Calculated properties

Cs₂OsO₂Cl₄ in I4/mmm by HSE06 -> calculated direct band gap 3.10 eV, calculated band gap in the presence of spin-orbit coupling 3.03 eV, calculated SOC-corrected minimum direct gap 3.03 eV